- Ta2Cr2O11 (space group R-3m), H replacing O (H(O)) (site 3 of 3), 1 out of 22: rVV10 total magnetic moment per cell 0.996 Bohr magnetons
- Li3TaSSe3 (space group R3m), As substituting for Se, 1 in 12: DFT-LDA total magnetic moment per cell 0.998 Bohr magnetons, maximum local spin moment 0.272 Bohr magnetons
- FePtNi (space group P4mm): DFT (r2SCAN) lattice parameter a 2.905 Å, lattice parameter c 9.044 Å
- Tl2PdBr4 (space group P4/mmm), neutral Br antisite on the Tl site (Br(Tl)), supercell size: 28 atoms: DFT (PBEsol) (remark: doubtful: the moment doesn't fit the electron count, so bands are partly filled on this k-mesh) total magnetic moment per cell 0.889 Bohr magnetons, maximum local spin moment 0.421 Bohr magnetons
- Ni3Fe (space group P4/nmm), (100) surface, 3.7 Å film: hybrid DFT (HSE06) calculated band gap Eg 0.00 eV
- Y6Ge2Se3S (space group P-1), neutral missing Y atom (v(Y)) (next to 3 Ge and 3 Se), relative to the pure elements, supercell of 36 atoms: r2SCAN-L (remark: doubtful: it includes the strain energy of another functional's geometry) formation energy 3.40 eV
- Sc3RhGaAl2Sn2, (010) slab, film thickness ca. 12 Å, Miller–Bravais indices {10-10} in the hexagonal parent, Mg substitution at the outermost Sc positions: DFT (r2SCAN) WF 3.91 eV
- Fe2TlSe2 (space group I4/mmm), (100) face, 5.4 Å thin film: DFT (PBEsol) WF 4.37 eV